compound; space group; system; theory; result
monoclinic CuLuSSe; C2/m, #12; -; N12-SX; calculated smallest valence-to-conduction band gap at the same k-point 2.020 eV
tetragonal Al₃Co₂Fe₂Si; P4/mmm, #123; +1% uniaxial strain along [001]; DFT-PBEsol; "N(E) within ~0.2 eV of E_F 0.727 states/eV per atom; spin polarisation of the electronic states near the Fermi level -40.42 %; maximum local spin moment 0.430 μB; energy relative to the unstrained structure -0.282 meV per atom; uniaxial stress (tension positive) 2.119 GPa"
trigonal Ru₂SrS₆; P3̄1m, #162; -; PBEsol+DMFT; calculated E_gap 0.0 eV
monoclinic Pt₂La₈Se₂TeS₃; C2/m, #12; -2.25% biaxial strain in the (100) plane; DFT (LDA); N(E) within ~0.4 eV of E_F 0.634 states/eV per atom